Calculated properties

| Formula | Space group | Functional | Result |
|---|---|---|---|
| LaRhSi2 | Pnma | DFT-r2SCAN | ρλ along the worst axis 58.9 ×10⁻¹⁶ Ω m² |
| RuRh3Pt4 | C2/m | DFT-r2SCAN | ρλ along the worst axis 5.49 ×10⁻¹⁶ Ω m² |
| Sc₃NbPt₁₂ | P4/mmm | DFT-r2SCAN | ρλ along the worst axis 23.3 ×10⁻¹⁶ Ω m² |
| Ag5F8 | C2/m | DFT-r2SCAN | ρλ along the worst axis 511 ×10⁻¹⁶ Ω m²; transport spin polarisation -100 % |
| Ni₂PdPtTe₆ | R3 | DFT-r2SCAN | ρλ along the worst axis 27.9 ×10⁻¹⁶ Ω m²; transport spin polarisation 6 % |
| La4SiPTe2 | P2/m | r2SCAN+rVV10 | ρλ along the worst axis 36.0 ×10⁻¹⁶ Ω m² |
| YScS | P3m1 | DFT-r2SCAN | ρλ along the worst axis 97.2 ×10⁻¹⁶ Ω m² |
| LuNpPO | Pmc2₁ | DFT-r2SCAN | ρλ along the worst axis 227 ×10⁻¹⁶ Ω m² |
| SrMg5Zn3 | Cmcm | DFT-r2SCAN | ρλ along the worst axis 25.1 ×10⁻¹⁶ Ω m² |
| Y₃Sc₇Pt₄ | C2/m | DFT-r2SCAN | ρλ along the worst axis 35.7 ×10⁻¹⁶ Ω m²; transport spin polarisation 6 % |
| W4Al17 | C2/c | DFT-r2SCAN | ρλ along the worst axis 68.3 ×10⁻¹⁶ Ω m² |
| Ni6GaAl5 | Cmmm | DFT-r2SCAN | ρλ along the worst axis 8.20 ×10⁻¹⁶ Ω m² |
| La₂Fe₂Al | P4/mbm | DFT-r2SCAN | ρλ along the worst axis 19.4 ×10⁻¹⁶ Ω m²; transport spin polarisation 23 % |
| Mg6Ir2Au | P-3m1 | DFT-r2SCAN | ρλ along the worst axis 16.6 ×10⁻¹⁶ Ω m² |
| ZrSnSe₄ | Pmn2₁ | r2SCAN+rVV10 | ρλ along the worst axis 139 ×10⁻¹⁶ Ω m² |
| Y₅GaTe₅ | C2/m | r2SCAN+rVV10 | ρλ along the worst axis 176 ×10⁻¹⁶ Ω m² |
| Sr2Ni5Ge4 | Fmmm | DFT-r2SCAN | ρλ along the worst axis 19.2 ×10⁻¹⁶ Ω m² |
| Y₆AgIn | I4/mmm | DFT-r2SCAN | ρλ along the worst axis 283 ×10⁻¹⁶ Ω m² |
| CaLa₄Mg₅ | P4/mmm | DFT-r2SCAN | ρλ along the worst axis 33.6 ×10⁻¹⁶ Ω m²; transport spin polarisation 0.0 % |
| EuMnOsP2 | I-4m2 | DFT-r2SCAN | ρλ along the worst axis 41.0 ×10⁻¹⁶ Ω m² |
| Cu₄Au₅Al | P4/mmm | DFT-r2SCAN | ρλ along the worst axis 11.7 ×10⁻¹⁶ Ω m² |
| BaSr₂CaRh | P4/mmm | DFT-r2SCAN | ρλ along the worst axis 39.8 ×10⁻¹⁶ Ω m²; transport spin polarisation -44 % |
| ScHfCo₁₀ | Pmmm | DFT-r2SCAN | ρλ along the worst axis 13.1 ×10⁻¹⁶ Ω m²; transport spin polarisation 58 % |
| Sc₂TiNi₄Ge₄ | Immm | DFT-r2SCAN | ρλ along the worst axis 25.7 ×10⁻¹⁶ Ω m²; transport spin polarisation 5 % |